Calculated properties

Bi1 Se4 Te1 (space group P2/m, monoclinic) by r²SCAN+rVV10 => Im ε_inter at ħω = 0.5 eV 11, Im ε_inter at ħω = 0.75 eV 7.1, Im ε_inter at ħω = 1 eV 5.1, Im ε_inter at ħω = 1.25 eV 4.3, Im ε_inter at ħω = 1.5 eV 4.9, Im ε_inter at ħω = 2 eV 15
Au1 Ga5 La1 (space group P4/mmm, tetragonal) by r2SCAN meta-GGA => ρλ product along the least favorable axis 22.8 ×10⁻¹⁶ Ω m²